## monoclinic fergusonite LuNbO₄, Pd-on-Lu substitution, 1 in 4
r2SCAN results
total spin magnetic moment of the cell: 1 Bohr magnetons
largest local spin magnetic moment μ_spin: 0.609 Bohr magnetons

## theta-TaN
PBEsol results
second-order elastic constant C33: 859.3 GPa
second-order elastic constant C44: 255.5 GPa
Poisson's ratio (Hill): 0.214
vL (polycrystal): 6.813 km/s
speed of sound (shear waves, polycrystal): 4.110 km/s
Debye characteristic temperature from elastic data: 615.4 K

## Ti3Te (Pm-3m), (111) surface, 7.1 Å film
PET-OMat-S (machine-learned potential) results
surface energy: 1.1 J m⁻²

## L10 NbIr, Gd-on-Nb substitution, 1 in 16
PBEsol results
substitution energy E_sub: 0.9 eV